Computed values

crystal, space group, system, theory, remark, result
PtPdSi2, Pmn21, "(100) surface, 3.6 Å film", r2SCAN, -, electronic density of states near the Fermi level (within about 0.4 eV) 0.533 states/eV per atom
Ag3Ga, Pm-3m, -, PBEsol, doubtful, electronic density of states near the Fermi level (within about 0.4 eV) 0.348 states/eV per atom
α-TiCl3, R-3, "neutral hydrogen interstitial (H_i), supercell size: 32 atoms", LDA, -, electronic density of states near the Fermi level (within about 0.4 eV) 0.560 states/eV per atom; spin polarisation in the vicinity of the Fermi level 66.03 %; total magnetization of the cell 6.55 μB; largest local magnetic moment (spin contribution) 0.827 μB
Co3NiSi8, Pm-3m, "copper on the cobalt site (Cu_Co), site fraction 1/6", PBEsol, -, electronic density of states near the Fermi level (within about 0.4 eV) 0.200 states/eV per atom
Pt8GeSi3, C2/m, "neutral germanium-on-silicon antisite defect (Ge_Si) (site 2 of 2), supercell size: 24 atoms", r2SCAN, -, electronic density of states near the Fermi level (within about 0.4 eV) 0.248 states/eV per atom
marcasite-type NiSb2, -, "neutral antimony self-interstitial (Sb_i), supercell size: 24 atoms", AM05, -, electronic density of states near the Fermi level (within about 0.4 eV) 0.459 states/eV per atom
Ta6CN2, P312, -, PBEsol, -, electronic density of states near the Fermi level (within about 0.4 eV) 0.312 states/eV per atom
Pt4GeSi3, Pm, "Sb substituting for Si (site 2 of 3), 1 in 12", PBEsol, -, electronic density of states near the Fermi level (within about 0.4 eV) 0.270 states/eV per atom
ZnGeO3, Cm, -, SCAN, doubtful, electronic density of states near the Fermi level (within about 0.4 eV) 0.023 states/eV per atom
Pu2C3-type La2C3, -, "neutral lanthanum vacancy (V_La), supercell size: 40 atoms", PBE+D4, -, electronic density of states near the Fermi level (within about 0.4 eV) 0.505 states/eV per atom
FeNi5Ga2N2, I4/mmm, "indium on the nickel site (In_Ni) (site 1 of 2), 20% In substitution", PBE, -, electronic density of states near the Fermi level (within about 0.4 eV) 0.576 states/eV per atom; spin polarisation in the vicinity of the Fermi level -3.60 %; total magnetization of the cell 1.902 μB; largest local magnetic moment (spin contribution) 1.905 μB
Cs4PF, Pmn21, -, PBE, doubtful, electronic density of states near the Fermi level (within about 0.4 eV) 0.330 states/eV per atom